First-principles data

According to DFT-LDA, tetragonal BaCaZn [P4/mmm] has a density of states within about 0.2 eV of the Fermi level of 0.861 states/eV per atom.
At the GFN1-xTB (tight binding) level, orthorhombic SiGe [Pmma] (+3% biaxial strain in the (010) plane) shows an energy relative to the unstrained cell of 17.94 meV/atom and a mean in-plane stress, positive in tension of 3.989 GPa.
At the DFT (PBEsol) level, orthorhombic Ti3NbNi2 [Fmm2] shows a lowest optical phonon at the zone centre (negative if imaginary) of 139.5 cm⁻¹.
According to DFT-LDA, tetragonal TiV2Ga4 [I4/mmm] has a density of states within about 0.2 eV of the Fermi level of 0.369 states/eV per atom.